Simulation summary

CsK2RbAu2P2 (Pm) by HSE06 → hole effective mass (harmonic mean over directions) 1.926 mₑ, excess enthalpy over a mechanical mixture of Pm Cs3RbAu2P2 and Pm K3RbAu2P2 11.34 meV per atom
CdRh3 (P63/mmc, No. 194) by r2SCAN → crystallographic density D_x 11.66 g/cm3, mean distance to the closest neighbouring atom 2.715 angstrom, cell length a 5.531 angstrom, lattice constant c 4.529 angstrom, mean distance d_avg of the 12 nearest atoms from the Cd site 2.779 angstrom
Ag3RuY4 (P4/mmm, No. 123) by PBEsol+DMFT → long-time d-shell moment in the paramagnet (maximum over sites) 0.035 Bohr magnetons, highest instantaneous on-site magnetic moment of the d electrons 1.454 Bohr magnetons, quasiparticle mass enhancement 1/Z 1.017
BiHfZn (P4/nmm, No. 129) by HSE06 → volume 22.5 Å³ per atom